HSE run on CdIn2Br2Cl2 in C2/m finished: computed min. direct gap = 2.90 eV, computed band gap with SOC = 2.87 eV
r²SCAN+U run on KNp6O18 in #1 finished: total magnetic moment per atom = 0.0 μB per atom
r²SCAN+rVV10 run on CaTmAgTe3 in #11 finished: E_form = -1.3 eV per atom
r²SCAN run on barium cyanate in #167 finished: band gap pressure coefficient = 9.8 meV/GPa, computed volumetric deformation potential of the energy gap = -0.41 eV, computed logarithmic volume derivative of the minimum direct bandgap = -0.32 eV, bulk modulus −V(∂P/∂V) = 42.1 GPa
r²SCAN run on La2Mg6Si3 in #189 finished: electronic DOS at the Fermi energy = 0.13 per eV per atom
r²SCAN+rVV10 run on NaDyIn2Cl6 in #146 finished: nearest-neighbour Dy–Cl distance = 2.61 Å, nearest-neighbour Na–Cl distance = 2.70 Å, nearest-neighbour In–Cl distance = 3.19 Å
r²SCAN+rVV10 shifted to the HSE06 gap run on C8H16Cl3N4S2Sb in P-1 finished: refractive index at 589 nm in a direction 48° from the b axis = 1.85, refractive index (589 nm, 39° from c) = 1.93, index of refraction at 589 nm along a principal axis tilted 27° from a = 1.95
r²SCAN run on BaHf2N3 in #71 finished: plasma energy ħω_p = 3.16 eV, r.m.s. Fermi speed = 4.73 ×10⁵ m/s, electrical resistivity times electron MFP = 24.4 ×10⁻¹⁶ Ω m², plasma frequency along the direction where it is lowest = 2.67 eV, maximum plasma energy ħω_p = 3.46 eV, product of bulk resistivity and mean free path (ρ_0λ) along the optimal axis = 19.8 ×10⁻¹⁶ Ω m²
r²SCAN+rVV10 run on TlHg2AlBr4 in #1 finished: energy spacing of the two uppermost valence bands = 1.03 eV
r²SCAN run on Cs2TlRh3F12 in #166 finished: m* of holes parallel to the (001) plane = 11 m_0, m_h* (∥ c) = 3.2 m_0
HSE run on Ca3MnI8 in R-3m finished: computed min. direct gap = 3.91 eV, computed band gap with SOC = 3.75 eV
r²SCAN run on SrHgPb in #186 finished: elastic constant C11 = 76.3 GPa, elastic constant C12 = 39.1 GPa, elastic constant C13 = 21.1 GPa, elastic constant C33 = 47.0 GPa, elastic constant C44 = 29.6 GPa
r²SCAN+rVV10 run on C14H32Cl8Fe2N4O6 in #2 finished: nearest-neighbour H–O distance = 0.97 Å, nearest-neighbour N–H distance = 1.03 Å, nearest-neighbour H–C distance = 1.09 Å, nearest-neighbour C–O distance = 1.25 Å, nearest-neighbour Fe–O distance = 2.12 Å, nearest-neighbour Fe–Cl distance = 2.29 Å
r²SCAN run on BaIn6Sn2 in #123 finished: electronic DOS at the Fermi energy = 0.45 per eV per atom
r²SCAN run on Sc5Sb in #65 finished: scandium 3d density of states at the Fermi energy per eV per scandium atom = 0.98, antimony 5s density of states at the Fermi energy per eV per antimony atom = 0.006, antimony 5p density of states at the Fermi energy per eV per antimony atom = 0.10
r²SCAN+rVV10 run on RbKSn2As2 in P3m1 finished: Bader volume averaged over Rb sites = 29.6 Å^3, Bader volume averaged over K sites = 22.9 Å^3, Bader volume averaged over Sn sites = 35.3 Å^3, Bader volume averaged over As sites = 34.4 Å^3
r²SCAN shifted to the HSE06 gap run on Sr2YBiCu2O7 in #46 finished: computed absorption edge offset above E_g = 0.02 eV, direct-transition absorption onset at α = 10 × 10⁴ cm⁻¹ = 2.68 eV, direct contribution to the absorption coefficient at 589 nm = 0.00 per μm, ideal solar cell efficiency η (thickness L = 0.5 μm, direct absorption) = 18.3 %
r²SCAN run on Ca3MnNi8 in R3m finished: total magnetic moment per atom = 0.6 μB per atom
r²SCAN run on NiIr3Ga4 in #139 finished: electronic DOS at the Fermi energy = 0.28 per eV per atom
r²SCAN run on microcline (KAlSi3O8) finished: energy spacing of the two uppermost valence bands = 0.05 eV
r²SCAN+U run on RbPuSn2Br8 in #2 finished: occupied Sn 5s band centre relative to the VBM = -4.88 eV, n(Sn 5p) per atom summed over filled states = 1.4, n(Br 4p) per atom summed over filled states = 5.4, occupied Br 4p band centre relative to the VBM = -1.93 eV
r²SCAN run on KBiMo2O8 in #164 finished: m* of holes parallel to the (001) plane = 2.0 m_0, m_h* (∥ c) = 32 m_0
r²SCAN+rVV10 run on AuInTe2 in Pbcn finished: hole mass along the a-axis = 0.41 m_0, m_h* (∥ c) = 0.42 m_0, m*_h,b = 1.4 m_0
r²SCAN run on Pd5BiTe in #123 (remark: metallic, and in good metals electrons carry most of the heat) finished: Pugh ratio (K/G) = 6.52, longitudinal sound velocity v_L = 3.67 km s⁻¹, transverse sound velocity = 1.31 km s⁻¹, mean acoustic wave velocity = 1.49 km s⁻¹, Debye characteristic temperature = 168 K, amorphous limit of the lattice thermal conductivity = 0.50 W m⁻¹ K⁻¹
r²SCAN run on TiNbGa in #194 finished: optical dielectric constant (real part, 633 nm) = 7.8, Im(ε) at 633 nm = 30
r²SCAN+rVV10 run on C16H12 in #14 finished: elastic constant C46 = -1.5 GPa
r²SCAN run on BaCu2As2 in #123 finished: reflectance dip wavelength = 630 nm, reflectance at the dip minimum = 27 %
r²SCAN run on La2Mg3Ag9 in C222 finished: plasma energy ħω_p = 3.71 eV, r.m.s. Fermi speed = 4.84 ×10⁵ m/s, electrical resistivity times electron MFP = 19.0 ×10⁻¹⁶ Ω m², plasma frequency along the direction where it is lowest = 3.50 eV, maximum plasma energy ħω_p = 3.97 eV, product of bulk resistivity and mean free path (ρ_0λ) along the optimal axis = 16.2 ×10⁻¹⁶ Ω m²
r²SCAN run on Y2RuRhAl in #44 finished: yttrium 4d density of states at the Fermi energy per eV per yttrium atom = 0.45, ruthenium 4d density of states at the Fermi energy per eV per ruthenium atom = 0.55, rhodium 4d density of states at the Fermi energy per eV per rhodium atom = 0.28, aluminum 3p density of states at the Fermi energy per eV per aluminum atom = 0.36
r²SCAN shifted to the HSE06 gap run on Na2LiIrO4 in #10 finished: computed absorption edge offset above E_g = 0.32 eV, direct-transition absorption onset at α = 10 × 10⁴ cm⁻¹ = 2.67 eV, direct contribution to the absorption coefficient at 589 nm = 0.00 per μm, ideal solar cell efficiency η (thickness L = 0.5 μm, direct absorption) = 10.5 %
r²SCAN+rVV10 shifted to the HSE06 gap run on K3ScSb2S6 in C2/m finished: computed absorption edge offset above E_g = 0.48 eV, direct-transition absorption onset at α = 10 × 10⁴ cm⁻¹ = 2.61 eV, direct contribution to the absorption coefficient at 589 nm = 0.00 per μm, ideal solar cell efficiency η (thickness L = 0.5 μm, direct absorption) = 8.9 %
r²SCAN+rVV10 shifted to the HSE06 gap run on BiAl2Se4 in #126 finished: long-wavelength refractive index = 2.72, high-frequency relative permittivity = 7.42, index of refraction n for 589 nm light = 3.00, optical birefringence (λ → ∞) = 0.167, double refraction for 589 nm light = 0.232, reciprocal dispersive power = 7.3